At the r2SCAN+rVV10 level, the band of the torsion of OH bonded to Si (mixed with the rock of CH3 bonded to N; the highest in wavenumber of 3 such; one mode per cell) at the reacting site after the step O-H* + SiMe2(NMe2)2 → O-SiMe(NMe2)2* + CH4 on α-cristobalite SiO2(101) with 4.9 single silanols per nm² (1.6 nm² cell) (remark: not checked against measurements; the product may have lower forms) shows an IR band intensity per simulation cell (electric field along the surface normal) of 0.1 km/mol.
At the rev-vdW-DF2 level, the band of the antisymmetric C-H stretch of CH3 bonded to Si (the higher in wavenumber of 2 such; 2 modes per cell) at the reacting site after the step SiMe3(NMe2) → SiMe3* + NMe2* on bare AlN(10-10) (computational cell 0.9 nm² in area) (remark: not checked against measurements; the product may have lower forms) shows an IR band intensity per simulation cell (electric field along the surface normal) of 0.1 km/mol.
At the GGA-PBEsol level, the band of the Hf-Cl stretch of Cl bonded to Hf (one mode per cell) at the reacting site after the step HfCl4 → HfCl3* + Cl* on bare monoclinic HfO2(-111) (1.3 nm² cell) (remark: not checked against measurements; the product may have lower forms) shows an IR band intensity per simulation cell (electric field along the surface normal) of 31 km/mol.
According to GGA-PBEsol, the band of the Si-H stretch of SiH bonded to Si (one mode per cell) at the reacting site after the step Si2H5* → SiH* + SiH4(g) (at two bonded surface atoms (Si-Si2H5 and Si-H)) on otherwise hydrogen-covered silicon (110) face (computational cell 1.3 nm² in area) (remark: not checked against measurements; the product may have lower forms) has an IR band intensity per simulation cell (electric field along the surface normal) of 1.6 km/mol.
According to GGA-PBEsol, the band of the Si-H stretch of SiH bonded to two C and Si (one mode per cell) at the reacting site before the step C2H2(g) → C2H2* (at the two atoms of one dimer (bare Si and bare Si)) on otherwise H-covered 3C-SiC(001)-2×1 (computational cell 1.5 nm² in area) (remark: not checked against measurements) has an IR band intensity per simulation cell (electric field along the surface normal) of 5.2 km/mol.
At the GGA-PBEsol level, the band of the antisymmetric Si-C stretch of CH3 bonded to Si (mixed with the rock of CH3 bonded to Si; one mode per cell) at the reacting site after the step SiMe3(NMe2) → SiMe3* + NMe2* on clean α-Al2O3(0001) surface (computational cell 1.4 nm² in area) (remark: not checked against measurements; the product may have lower forms; rough, from few k-points) shows an absolute IR intensity A per cell (E ∥ surface, both directions summed) of 25 km/mol.
According to GGA-PBEsol, the band of the twist of NH2 bonded to two Ru (one mode per cell) at the reacting site after the step NH3 → NH2* + H* (NH3 dissociates at a bond to H) on clean Ru(0001) (computational cell 1.0 nm² in area) (remark: not checked against measurements; the product may have lower forms) has an IR band intensity per simulation cell (electric field along the surface normal) of 0.0 km/mol.
At the GGA-PBEsol level, the band of the in-plane vibration of H bonded to three Mo (mixed with the up-and-down vibration of H bonded to three Mo; the higher in wavenumber of 2 such; one mode per cell) at the reacting site before the step F* + H* → HF (earlier: HF dissociates at a bond to H) on clean Mo(110) (computational cell 1.1 nm² in area) (remark: not checked against measurements) shows an IR band intensity per simulation cell (electric field along the surface normal) of 0.5 km/mol.